First-principles data

## pristine AlN(10-10), Ti atom (bonded to 4 Cl, and to 2 N of the surface) of intact adsorbed TiCl4, coverage 1.08 per nm²
r²SCAN on r²SCAN+rVV10 geometries results
remark: partly dissociated, with a bond stretched by over 18%
Bader effective charge of titanium in the ground state: 1.99 e

## pristine (001) facet of C54-type TiSi2, surface Ti atom (bonded to 8 Si, and to Cl of the adsorbate; 0.1 Å above the adsorbate-free surface's top heavy atom) beside intact adsorbed HfCl4, coverage 0.64 per nm²
r²SCAN on r²SCAN+rVV10 geometries results
remark: the thin slab distorts; the surface is metastable, as it has a lower form; partly dissociated, with a bond stretched by over 18%
Bader effective charge of titanium in the ground state: 1.33 e
Q_Bader of Ti (final state, incl. core-hole charge): 0.93 e